Calculated properties

[r2SCAN+rVV10] a free-standing (001) film of 6 cation layers cut from polar orthorhombic (Pca21) ZrO2, polar axis c, at -3% biaxial strain, bare, faces named by its polarization as cut (remark: not checked against measurements; the film left that phase as it relaxed, and what it became depends on the search): excess stress per face along the cell's 4.91 Å edge (positive if tensile) = 2.99 N/m, excess stress per face perpendicular to the cell's 4.91 Å edge (positive if tensile) = 12.70 N/m, magnitude of the shear excess stress per face along the cell's 4.91 Å edge = 5.85 N/m